DFT results

When the second transition state in the aqueous cleavage of the Ga-O bond of Ga(OH)2(H2O)-OGa(OH)2(H2O) (a cluster model of Ga2O3) by HBr (3 further explicit waters, etchant at 1 mol/L, its parts already together, a path on which the metal first binds the new group; at this point: Ga-O breaks) is calculated with ωB97M-V/SMD//B3LYP-D4, the Wiberg bond index of the Ga–O bond to the leaving group is 0.13, the IAO charge on the central Ga atom is 1.16 e and the leaving O atom charge (IAO) is -0.88 e.

When the second intermediate in the aqueous cleavage of the Ga-O bond of [Ga(OH)3-OSi(OH)3]⁻ (a cluster model of a silicate of Ga) by H2O2 (keeping its O-O bond) (3 further explicit waters, etchant at 1 mol/L, a path on which the metal first binds the new group; at this point: with the bond whole and a new group other than water on the metal) is calculated with ωB97M-V/SMD//B3LYP-D4, the Wiberg bond index of the Ga–O bond to the leaving group is 0.25, the IAO charge on the central Ga atom is 1.29 e and the leaving O atom charge (IAO) is -0.86 e.

When the intermediate in the aqueous cleavage of the Ga-O bond of Ga(OH)F(H2O)-OGa(OH)2(H2O) (a cluster model of Ga2O3) by F⁻ (3 further explicit waters, etchant at 1 mol/L, a path on which the metal first binds the new group; at this point: with the bond whole and a new group other than water on the metal) is calculated with ωB97M-V/SMD//B3LYP-D4, the Wiberg bond index of the Ga–O bond to the leaving group is 0.48, the IAO charge on the central Ga atom is 1.39 e and the leaving O atom charge (IAO) is -0.84 e.

We ran ωB97M-V/SMD//B3LYP-D4 on the transition state in the aqueous cleavage of the Ga-O bond of Ga(OH)2(H2O)-OSn(OH)3 (a cluster model of an oxide of In, Ga, Zn or Sn, such as IGZO or ITO) by water (3 further explicit waters, in pure water, hydrolysis; at this point: Ga-O breaks) and found that its Wiberg bond index of the Ga–O bond to the leaving group is 0.19, its IAO charge on the central Ga atom is 1.34 e and its leaving O atom charge (IAO) is -0.85 e.

When the second intermediate in the aqueous cleavage of the Ga-O bond of Ga(OH)2(H2O)-OSn(OH)3 (a cluster model of an oxide of In, Ga, Zn or Sn, such as IGZO or ITO) by oxalic acid (3 further explicit waters, etchant at 1 mol/L, a path on which the metal first binds the new group; at this point: with the bond whole and a new group other than water on the metal) is calculated with ωB97M-V/SMD//B3LYP-D4, the Wiberg bond index of the Ga–O bond to the leaving group is 0.48, the IAO charge on the central Ga atom is 1.33 e and the leaving O atom charge (IAO) is -0.83 e.

When the intermediate in the aqueous cleavage of the Ga-O bond of [Ga(OH)3-OSi(OH)3]⁻ (a cluster model of a silicate of Ga) by F⁻ (3 further explicit waters, etchant at 1 mol/L, a path on which the metal first binds the new group; at this point: with the bond whole and a new group other than water on the metal) is calculated with ωB97M-V/SMD//B3LYP-D4 (remark: continuum solvation is poor at so high a charge), the Wiberg bond index of the Ga–O bond to the leaving group is 0.51, the IAO charge on the central Ga atom is 1.28 e, the leaving O atom charge (IAO) is -1.02 e and the Wiberg bond index of the newly formed Ga–F bond is 0.34.

We ran ωB97M-V/SMD//B3LYP-D4 on the first transition state in the aqueous cleavage of the Ga-O bond of Ga(OH)2(H2O)-OIn(OH)2(H2O) (a cluster model of an oxide of In, Ga, Zn or Sn, such as IGZO or ITO) by HF with H3O⁺ (3 further explicit waters, etchant at 1 mol/L, its parts already together, a path on which the metal first binds the new group; at this point: Ga-F forms) and found that its Wiberg bond index of the Ga–O bond to the leaving group is 0.53, its IAO charge on the central Ga atom is 1.38 e, its leaving O atom charge (IAO) is -0.86 e and its Wiberg bond order (WBO) of the forming gallium–fluorine bond is 0.15.

When the second transition state in the aqueous cleavage of the Ga-O bond of Ga(OH)2(H2O)-OSn(OH)3 (a cluster model of an oxide of In, Ga, Zn or Sn, such as IGZO or ITO) by F⁻ (3 further explicit waters, etchant at 1 mol/L, a path on which the metal first binds the new group; at this point: Ga-O breaks) is calculated with ωB97M-V/SMD//B3LYP-D4, the Wiberg bond index of the Ga–O bond to the leaving group is 0.07, the IAO charge on the central Ga atom is 1.38 e and the leaving O atom charge (IAO) is -0.92 e.